## clean copper (100) surface, ordered monolayer of the carboxylic acid C12H22O2 (R-COOH → RCOO* + ½ H2, R = undec-10-enyl), 3.94 molecules/nm², 1 per cell
optB88-vdW on rev-vdW-DF2 geometries results
remark: not checked against measurements; noisy by about 0.05 eV
work function of the uncoated surface: 4.87 eV

## bare (001) facet of the β polymorph of Mo2N, ordered monolayer of the thiol C18H38S (R-SH → RS* + ½ H2, R = octadecyl), 5.54 molecules/nm², 1 per cell
rev-vdW-DF2 results
remark: not checked against measurements; r2SCAN+rVV10's magnetism here may be an artefact
work function of the uncoated surface: 4.14 eV

## clean TiN(100) surface, ordered monolayer of the phosphonic acid C6H6F9O3P (R-PO(OH)2 → RPO3H* + ½ H2, R = 1H,1H,2H,2H-perfluorohexyl), 2.8 molecules/nm², 1 per cell
optB88-vdW on rev-vdW-DF2 geometries results
remark: not checked against measurements; noisy by about 0.05 eV
work function of the uncoated surface: 3.19 eV

## uncoated θ-TaN(0001) whose outermost layer is Ta, ordered monolayer of the phosphonic acid C10H6F17O3P (R-PO(OH)2 → RPO3H* + ½ H2, R = 1H,1H,2H,2H-perfluorodecyl), 3.84 molecules/nm², 2 per cell
optB88-vdW on rev-vdW-DF2 geometries results
remark: not checked against measurements; noisy by about 0.05 eV
work function of the uncoated surface: 5.26 eV

## clean tungsten (110) surface, ordered monolayer of the carboxylic acid C7H5F9O2 (R-COOH → RCOO* + ½ H2, R = 1H,1H,2H,2H-perfluorohexyl), 2.83 molecules/nm², 1 per cell
optB88-vdW on rev-vdW-DF2 geometries results
remark: not checked against measurements; noisy by about 0.05 eV
work function of the uncoated surface: 5.08 eV

## bare CoSi2(111), ending in a Si-Co-Si trilayer, ordered monolayer of the amine C6H7N (R-NH2 → RNH2*, R = phenyl), 3.28 molecules/nm², 2 per cell
optB88-vdW on rev-vdW-DF2 geometries results
remark: not checked against measurements; noisy by about 0.05 eV
work function of the uncoated surface: 5.31 eV

## bare Al(111), ordered monolayer of the phosphonic acid C8H19O3P (R-PO(OH)2 → RPO3* + H2, R = octyl), 4.15 molecules per nm², 2 per cell
BEEF-vdW on rev-vdW-DF2 geometries results
remark: not checked against measurements
work function of the uncoated surface: 4.27 eV

## bare Au(111), ordered monolayer of the amine C12H27N (R-NH2 → RNH2*, R = dodecyl), 3.92 molecules per nm², 2 per cell
optB88-vdW on rev-vdW-DF2 geometries results
remark: not checked against measurements; noisy by about 0.05 eV; without the herringbone reconstruction
work function of the uncoated surface: 5.51 eV